Calculated properties

| Formula | Symmetry | Functional | Result |
|---|---|---|---|
| MgSeO4 | Cmmm | r2SCAN | ρ 4.64 g/cm^3; energy relative to the most stable decomposition products 262 meV atom⁻¹; cohesive energy 3.91 eV/atom |
| YGeTe4 | Cmcm | r2SCAN+D4 | density of states at the Fermi energy 0.214 per eV per atom |
| MgCuSn3P5 | C2 | r2SCAN+rVV10 | conduction-band density of states effective mass 0.09 m₀; electron effective mass in the lightest direction 0.10 m₀; m*e along the heaviest axis 0.11 m₀; energy separation to the next conduction band at the CBM 0.46 eV; density of states effective mass of holes mdh 0.82 m₀; smallest principal effective mass of holes 0.19 m₀ |
| CuAlGe2As4 | I-4 | a calculation of effective masses (r2SCAN on HSE06's structure, without spin-orbit coupling) | depth of the highest opposite-spin valence state below the valence band maximum 0.00 eV; average effective mass of the heavier carrier (r2SCAN) 0.36 m₀ |
| BaMg3S4 | Pm | r2SCAN | energy relative to the most stable decomposition products 184 meV atom⁻¹ |
| LiTlS2 | I4/mcm | r2SCAN | net spin moment 0.00 Bohr magnetons per atom |
| RbScSn2O6 | C2/m | r2SCAN | ρ 5.08 g/cm^3; energy relative to the most stable decomposition products 1 meV atom⁻¹; cohesive energy 5.19 eV/atom |
| YAlTe3 | R3m | optB86b-vdW | net spin moment 0.00 Bohr magnetons per atom |
| Lu4N2Se3 | C2/m | r2SCAN+rVV10, averaged at 300 K | mean hole effective mass mh* 0.67 m₀ |
| (ClO2)SbF6 | Cmm2 | HSE06 | calculated bandgap energy 4.26 eV |
| CuIn3S5 | C222 | HSE06+D3 | calculated lowest direct bandgap 1.74 eV; ρ 4.47 g/cm^3; energy relative to the most stable decomposition products 115 meV atom⁻¹ |
| YAgTe2 | P3m1 | r2SCAN+rVV10 | atomic volume 31.3 A^3/atom |
| MgMoF6 | R-3 | r2SCAN+U | atomic volume 13.3 A^3/atom |
| RhAsSe | P2_13 | r2SCAN+rVV10 | frequency of the lowest-lying optic mode at the zone centre 130 1/cm; highest Γ-point phonon frequency including LO–TO splitting 295 1/cm |
| WMo2Te2O15 | Cc | r2SCAN | ρ 5.91 g/cm^3; energy relative to the most stable decomposition products 17 meV atom⁻¹; cohesive energy 4.96 eV/atom |
| MgIn2 | I4/mmm | PBEsol with the coupling to phonons | Sommerfeld constant γ 4.98 mJ/(mol K²) |